Calculated properties

An O atom (bonded to 2 In and 1 Zn at 1.92 to 2.18 Å) in amorphous InGaZnO<sub>4</sub> with a low mass density of 4.75 g cm⁻³ (defect-free quenched configuration #6) was studied in HSE06 on r2SCAN geometries (remark: such values missed their lab check; a learned potential made the glass), where its ¹⁷O QCC (C_Q) equals 4.20 MHz. The reaction O-H* + Hf(OiPr)4 → O-Hf(OiPr)3* + iPrOH (Hf(OiPr)4 = tetraisopropoxohafnium) at a full inhibitor layer of (dimethylamino)trimethylsilane (bound by SiMe3(NMe2) + H* → SiC3H9* + C2H7N; 2.8 per nm²) on non-crystalline SiO<sub>2</sub> with 4.1 surface OH groups per square nanometer (1.45 nm² supercell, gas pressure 10 Pa) was studied in transition-state theory on rev-vdW-DF2//r2SCAN+rVV10 (remark: not checked against measurements; one patch of a glass that a learned potential made; the slab has a lower form; with estimated vibrations), where its E<sub>a</sub>(from adsorbed state, 250 °C) in the Arrhenius rate law equals 1.46 eV, its log k (base 10, k in s⁻¹) for the surface reaction from the adsorbed state at 250 °C equals -4.5, its base-10 logarithm of the reverse rate coefficient in s⁻¹ at 250 °C equals 10.8 and its log10 of the reactive uptake coefficient at 250 °C equals -18.1.